{"formula": "free-standing (110) slab of cubic (Fm-3m) ZrO2 with 8 cation layers", "case": "2 H2O adsorbed on each surface per 36 Å² cell", "xc": "r2SCAN on r2SCAN+rVV10 geometries", "remark": "the same calculation in r2SCAN+rVV10 missed its lab check; the film left that phase as it relaxed, and what it became depends on the search; rough, as the bare film leaves this phase", "ΔE per adsorbed H2O with respect to the clean film (negative when adsorption is favored) [eV]": -1.726}
{"formula": "free-standing (100) slab of tetragonal (P42/nmc) HfO2 with 8 cation layers", "case": "reference cell for hkl: 3.6 × 3.6 × 5.2 Å, adsorbate loading per face: 3 HF per 37 Å²", "xc": "r2SCAN on r2SCAN+rVV10 geometries", "remark": "not checked against measurements; it may have no barrier to the lower form; rough, as the bare film leaves this phase; only metastable", "ΔE per adsorbed HF with respect to the clean film (negative when adsorption is favored) [eV]": -1.678}
{"formula": "free-standing (111) slab of polar orthorhombic (Pca21) Hf0.5Zr0.5O2 with 5 cation layers", "case": "P ∥ c, alternating Hf/Zr planes, 6 H2O(ads)/45 Å² on each face", "xc": "r2SCAN+rVV10", "remark": "this method missed its lab check; includes the effect of the field from its faces' net charge", "ΔE per adsorbed H2O with respect to the clean film (negative when adsorption is favored) [eV]": -1.113}